Simulation summary

Q: What does r2SCAN+rVV10 give for C14H42CdN4O16 (#5)?
A: The energy above hull is 79 meV/atom, the cohesive energy is 4.19 eV/atom and the density is 1.73 g/cm³.

Task: estimate the HSE06 result for BaSnV2O8 (#12).
Answer: computed least direct gap 5.12 eV, computed band gap with spin-orbit coupling 4.84 eV and computed least direct gap with spin-orbit coupling 5.12 eV

Q: What does r2SCAN give for Hf2MoGa (#123)?
A: The colour CIELAB (L*) is 77, the colour CIELAB (a*) is 1, the colour CIELAB (b*) is 2 and the colour CIELAB (C*) is 2.

Q: What does r2SCAN give for KNa3Au2P2 (#6)?
A: The volume is 23 Å³/atom.